monoclinic Au5Ir2Ba12 (Pm, monoclinic) by DFT-r2SCAN -> magnetic moment per atom 0.0 μ_B/atom
orthorhombic Zn5Te4S (Imm2, orthorhombic) by phonons at Γ and the response to a field (r²SCAN) -> ε_static as supplied to AMSET 10.5, polar phonon effective energy ħω_eff 28 meV
tetragonal Ga2MgO4 (P4122, tetragonal), temperature: 300, grain: 50, mass of: Mg, mass: 50.9 by Boltzmann equation in PET-OMat, on a structure that the potential relaxed and DFT didn't, with Mg's mass set to 50.9 -> off-diagonal share of the phonon thermal conductivity at 300 K (BTE, machine-learned force field, mass of one atomic species changed) 2.81 %, four-phonon scattering fraction for heat-carrying phonons at 300 K (BTE, MLIP, one element's mass changed) 2.7 %, κ-weighted median phonon MFP at 300 K with mass substitution on one element (Boltzmann transport, ML force field) 189.2 nm, phonon BTE thermal conductivity in the a direction at 300 K from an ML potential with a modified mass for one atomic species 23.27 W/m-K, κph,b (300 K, BTE with an ML potential, modified mass for one atomic species) 23.27 W/m-K, lattice thermal conductivity along the c axis at 300 K (BTE, machine-learning potential) with the atomic mass of one element changed 25.77 W/m-K
monoclinic TaFeCaSrO6 (P21, monoclinic) by DFT-r2SCAN -> magnetic moment per atom 0.0 μ_B/atom
tetragonal spinel Mn3O4, temperature: 300 by Boltzmann equation in PET-OMat, on a structure that the potential relaxed and DFT didn't -> MLIP-predicted mean relative line width of the phonon modes at 300 K from the Peierls-Boltzmann equation 1.54 %, MLIP-BTE fraction of phonon thermal conductivity arising from intermode tunneling at 300 K 4.69 %, relative weight of the four-phonon channel in the scattering of phonons that carry heat, from MLIP-based Boltzmann transport at 300 K 4.8 %, phonon mean free path at 50% cumulative lattice thermal conductivity at 300 K (BTE, machine-learning potential) 48.0 nm
Ta5GaSn2 (I4/mcm) by r²SCAN, from the optical spectrum -> ħω_p (Drude) 3.15 eV
cubic TaGe (P213, cubic) by DFT-r2SCAN -> ρ_calc 12.63 g/cc, signed distance to the hull of all other phases (positive above) 18 meV/atom, cohesive energy of the solid 6.23 eV atom⁻¹, density of states at the Fermi level 0.31 per eV per atom
half-Heusler ZrCoSb (F-43m) by DFT-r2SCAN -> ΔEf -0.8 eV atom⁻¹
orthorhombic La2Ba2O5 (Cmce, orthorhombic), (001) surface by DFT-r2SCAN -> surface energy γ 0.8 J/m^2
trigonal Nb4Sr5O15 (P-3m1, trigonal) by DFT-r2SCAN -> ΔEf -3.2 eV atom⁻¹
trigonal Pd2NaTe3 (P-3m1, trigonal) by DFT-r2SCAN -> bulk modulus K 28 GPa
PrAlGeH (P4/nmm) by DFT-r2SCAN (remark: 4f moments left out) -> magnetic moment per atom 0.0 μ_B/atom
cubic WHf (Pm-3m, cubic), (210) surface by DFT-r2SCAN -> E_vac − EF 3.6 eV
ZrAsH (P-6m2) by DFT-r2SCAN -> EPC constant λ at a p-type doping level of 0.05 holes/atom (r2SCAN) 0.326, Allen–Dynes log-average phonon frequency (0.05 holes/atom, r2SCAN) 27.4 meV, r2SCAN-based critical temperature for superconductivity in anisotropic theory under p-type doping of 0.05 holes per atom 0.4 K, r2SCAN Tc for p-type doping of 0.05 holes per atom 0.3 K
trigonal Bi2Ca4O9 (P-3c1, trigonal) by DFT-r2SCAN -> electron effective mass 0.53 m0
triclinic V13MgO18 (P1, triclinic) by r²SCAN+U with the gap of HSE06, with independent particles -> k (film, λ = 193 nm) 0.50, Re(ñ) of the film at 193 nm 2.27
Cu2Al2Se3S (C2) by DD-RSH-CAM with spin-orbit coupling -> calculated bandgap energy 3.2 eV
orthorhombic Ti2NiO5 (Cmcm, orthorhombic) by DFT-r2SCAN -> ΔEf -2.8 eV atom⁻¹
hexagonal Y4CaGe3O13 (P63, hexagonal) by DFT-r2SCAN -> ΔEf -3.0 eV atom⁻¹
tetragonal CoLaN3 (P4bm, tetragonal), temperature: 300 by DFT-r2SCAN -> fractional four-phonon contribution to the inverse lifetime of heat-carrying phonons at 300 K from Boltzmann transport theory at the r2SCAN level 9.1 %, phonon MFP at 50% of cumulative κL at 300 K from the Boltzmann transport equation with r2SCAN 15.2 nm, r2SCAN isotope effect P = (κ_pure − κ_nat)/κ_nat on the lattice thermal conductivity at 300 K 0 %
CrFeCo4Al2 (R-3m) by DFT-r2SCAN -> shear modulus 116 GPa, modulus of elasticity in tension 293 GPa
YbHg2 (P6/mmm), (11-21) surface by DFT-r2SCAN -> surface energy γ 0.8 J/m^2
tetragonal Al2CuO4 (I41/amd, tetragonal) by r²SCAN+U -> mean free path at which the normalized cumulative κph reaches 0.5 at 300 K in r²SCAN+U BTE calculations 7.9 nm, four-phonon contribution to the total scattering rate of heat-carrying phonons at 300 K (BTE, r2SCAN+U) 9.0 %
Ca2Nb2O7 (Cmcm), (010) surface by DFT-r2SCAN -> VBM depth below vacuum 5.9 eV